tetragonal MgLaCoAl<sub>2</sub> in P4/mmm | SevenNet-l3i5 (machine-learned potential) | incompressibility: 76 GPa
monoclinic BiSb<sub>3</sub>SeTe<sub>5</sub> in Cm | SevenNet-0+D3(BJ) (machine-learned potential) | incompressibility: 41 GPa
cubic HfHgCu<sub>4</sub> in F-43m | WC | incompressibility: 186 GPa
triclinic CoC<sub>2</sub>N<sub>2</sub>S<sub>2</sub> in P-1 | r2SCAN+rVV10 | incompressibility: 30 GPa